Computed values

AlN (#186), wurtzite, uniaxial tension along [2-1-10], all other stress components relaxed
functional: DFT (r2SCAN)
length of the most stretched Al–N bond at 0% tensile strain: 1.887 Å
length of the most stretched Al–N bond at 1% tensile strain: 1.893 Å
length of the most stretched Al–N bond at 2.5% tensile strain: 1.901 Å
length of the most stretched Al–N bond at 5% tensile strain: 1.917 Å
length of the most stretched Al–N bond at 7.5% tensile strain: 1.933 Å
length of the most stretched Al–N bond at 10% tensile strain: 1.950 Å

wurtzite ZnO with Mg on 50% of the cation sites, (0001) film at -2% biaxial strain, one quasi-random Zn24Mg24O48 cell, uniform polarization reversal through the layered hexagonal structure
functional: DFT (LDA)
remark: not checked against measurements
barrier height for polarization switching: 310.3 meV per formula unit
end-point energy difference of the switching path (final minus initial) at fixed dopant arrangement: -0.1 meV per formula unit